Computed values

α-AuTi / DFT (r2SCAN) / unscreened intraband plasma energy 4.07 eV / lowest bare plasma energy over all polarisations 3.01 eV / lowest plasmon frequency 12.47 eV / solar absorptance of an opaque sample 44 % / visible transmittance T_vis at a film thickness of 10 nm 20 % / hyperbolic window width 0.01 eV
Y2Pt3Al9 (C2/c) / DFT (r2SCAN) / density of states at the Fermi energy including spin-orbit interaction 0.27 per eV per atom / cohesive energy per atom with spin-orbit coupling (SOC) 4.90 eV/atom
NpTl2NaBr8 (P2/m, no. 10) / hybrid DFT (HSE06) / calculated E_gap 0.16 eV
TaZr2Mg3N6 (C2/m, no. 12) / DFT (r2SCAN) / modulus of rigidity (G) 145 GPa / E 351 GPa / Poisson's ratio 0.21 / crystal density 6.51 g cm⁻³ / incompressibility K 202 GPa / universal anisotropic index 0.40
K2NiPuO6 (I4/mmm) / r2SCAN+U / Ni–O nearest-neighbor distance 1.90 angstrom / Pu–O nearest-neighbor distance 1.90 angstrom / K–O nearest-neighbor distance 2.80 angstrom
tetragonal CrB (I41/amd, no. 141) / DFT (r2SCAN) / average Bader volume per Cr atom 8.6 Å^3 / average Bader volume per B atom 7.8 Å^3
Mn4CrV3 (P4/mmm, no. 123) / DFT (r2SCAN) / ρλ figure of merit along the worst transport axis 14.3 ×10⁻¹⁶ Ω m² / spin polarization of the current 90 %
Ni4La2Ge3Sb (P4mm, no. 99) / DFT (r2SCAN) / Im ε_inter at ħω = 0.5 eV 44 / Im ε_inter at ħω = 0.75 eV 25 / Im ε_inter at ħω = 1 eV 14 / Im ε_inter at ħω = 1.25 eV 10 / Im ε_inter at ħω = 1.5 eV 12 / Im ε_inter at ħω = 2 eV 14